DFT results

4H-SiC [P63mc], B on C's site next to S on C's site, 4H polytype, charge +1, on the C site with 4 Si at 1.89 Å and the C site with 4 Si at 1.88 to 1.90 Å | r2SCAN meta-GGA (remark: such values missed their lab check; the frozen core may make Si's shifts 10 to 20% too large) | initial-state Si 2p core-level shift ΔEB with respect to the perfect crystal for the atom at 1.3 Å from the defect centre 0.25 eV | mean initial-state Si 2p binding energy shift of 2 atoms at 2.5 Å from the defect centre, relative to the pristine crystal -0.31 eV | mean initial-state Si 2p binding energy shift of 2 atoms at 2.7 Å from the defect centre, relative to the pristine crystal 1.00 eV | initial-state Si 2p core-level shift ΔEB with respect to the perfect crystal for the atom at 3.3 Å from the defect centre -0.34 eV | initial-state Si 2p core-level shift ΔEB with respect to the perfect crystal for the atom at 3.6 Å from the defect centre 0.98 eV | initial-state Si 2p core-level shift ΔEB with respect to the perfect crystal for the atom at 4.5 Å from the defect centre 0.18 eV